PBEsol on r2SCAN+rVV10 geometries run on a free-standing (-111) film of 6 cation layers cut from monoclinic (P21/c) Hf0.5Zr0.5O2, Hf and Zr in alternate planes, bare, doped with 1 Ce for Hf per 44 Å² cell, dopants in the outermost cation layer (remark: not checked against measurements) finished: E_sol(Ce) per Ce, fluorite CeO₂ absorbed, monoclinic HfO₂ expelled = -0.167 eV per Ce, vacuum-level step change ΔΔE_vac (doped minus undoped, dopant side minus opposite side) = -0.41 eV